DFT results

| crystal | system | method | remark | result |
|---|---|---|---|---|
| reaction Cu(CH3CH(CH2)CH3)* + H* → Cu* + CH3CH(CH3)CH3* on Al/Cu-terminated η2-CuAl(001) (axes b < c < a) | - | harmonic transition-state theory on optB88-vdW//rev-vdW-DF2 | the same calculation in rev-vdW-DF2 missed its lab check on barriers | log10 of the backward rate constant in s⁻¹ (300 °C, per site at unit coverages) 3.1 |
| defect complex of an oxygen vacancy and an added hydrogen atom near the a-La<sub>2</sub>O<sub>3</sub>/a-SiO<sub>2</sub> heterointerface | 1.6 Å into the amorphous SiO2 from interface 1 | HISS | one site in one model; shallow levels aren't counted; the passivant doesn't stay bonded at the defect; the defect moves or rebonds away from this site; its depth differs with its charge | stable charge with the Fermi level at the VBM of amorphous La2O3 3 e; stable charge with the Fermi level at the CBM of amorphous La2O3 -1 e |
| one H sitting in an O vacancy of amorphous In-W oxide having In:W = 14:1 | - | DFT (r2SCAN) | a learned potential made the glass; not checked against measurements; leaves out levels buried in the valence band; some of its traps are shallow in r2SCAN, and may ionise in a larger cell | standard deviation over sites of the filled Kohn-Sham defect level (charge -1) 0.33 eV |
| W on Ga's site with added H near the interface of amorphous Al2O3 on β-Ga2O3(-201) | 7.0 Å into the β-Ga2O3 from interface 1 | hybrid DFT (HSE06) | one site in one model | net spin moment (charge state 0) 2 μB; largest Hirshfeld spin of one atom, on W (charge state 0) 1.58 μB |
| surface Si<sub>3</sub>H<sub>8</sub> splitting into SiH<sub>3</sub>SiH<sub>2</sub> and SiH<sub>3</sub>, all adsorbed, on Co/Si-terminated CoSi(100) precovered with 3.4 CO per nm² | 1.17 nm² cell | harmonic transition-state theory on RPBE//rev-vdW-DF2 | it may split as it lands; the barrier may be too low, as DFT didn't follow the whole path | log10 of the forward rate constant in s⁻¹ (200 °C) 6.8; log10 of the forward rate constant in s⁻¹ (300 °C) 7.9; log10 of the forward rate constant in s⁻¹ (400 °C) 8.6 |
| lone Ta atom adsorbed on Au(111) with both in-plane lattice constants expanded by 3% | - | transition-state theory on PBEsol | not checked against measurements; the adatom is metastable, as it's lower once it enters or rearranges the surface; the prefactor is assumed, and may be tenfold off; only a scale, as the barrier is under 3 kT | rate per path of exchange with a surface atom (100 °C) 4.7e+11 s⁻¹; rate per path of exchange with a surface atom (250 °C) 1.5e+12 s⁻¹; rate per path of exchange with a surface atom (400 °C) 3e+12 s⁻¹ |
| amorphous In-Zn oxide (In:Zn = 1:3) | O atom (bonded to 1 In and 3 Zn; 3.12 Å from the defect) at an O vacancy with one H 2.1 Å away (charge -1; as H on metal; the missing O was bonded to 2 In and 2 Zn; the metals nearest to the vacant site are Zn at 1.7 Å, In at 2.0 Å, Zn at 2.3 Å, In at 2.6 Å and Zn at 2.6 Å) | LAK on r2SCAN geometries | such values missed their lab check; a learned potential made the glass; it may ionize in a larger cell; metals trap two of the electrons, and in HSE06 such forms are almost never as stable as charge +1; the sign means little, as η is near 1 | quadrupole coupling C_Q of ¹⁷O 2.32 MHz |
| amorphous In-Ga-Zn oxide (In:Ga:Zn = 1:3:2) | metal with a share of the trapped electrons at an O vacancy holding one H (charge -1; with two electrons trapped on metals) | r2SCAN ΔSCF | not checked against measurements; a learned potential made the glass; without the cell's charged background, about 0.2 eV higher per unit of positive charge; some sites may ionize in a larger cell; some sites include a lasting rearrangement of the glass; most sites are probably less stable than at charge +1 | core-level In 3d binding-energy shift (relative to its element's mean in the defect-free film, mean over 13 sites where that is In) -0.50 eV; core-level In 3d binding-energy shift (relative to its element's mean in the defect-free film, lowest of 13 sites where that is In) -1.00 eV; core-level In 3d binding-energy shift (relative to its element's mean in the defect-free film, highest of 13 sites where that is In) -0.18 eV; core-level In 3d binding-energy shift (relative to its element's mean in the defect-free film, mean over the 5 sites where it's bonded to 3 O) -0.56 eV; core-level In 3d binding-energy shift (relative to its element's mean in the defect-free film, mean over the 8 sites where it's bonded to 4 O) -0.46 eV; core-level Zn 2p binding-energy shift (relative to its element's mean in the defect-free film, mean over 11 sites where that is Zn) -0.14 eV |